{"compound": "BaSeBr", "space_group": "Immm, orthorhombic", "system": "-1.5% [010] uniaxial strain", "method": "HSE06", "calculated Eg [eV]": 2.54}
{"compound": "MgAl2Se2S2", "space_group": "P2", "method": "PBEsol", "calculated Eg [eV]": 2.40}